Calculated properties

MgCd(AsO4)F in C2/c, monoclinic was studied in r²SCAN, where its energy above hull equals 0.0 meV/atom, its cohesive energy equals 4.36 eV/atom and its density equals 5.13 g/cm³.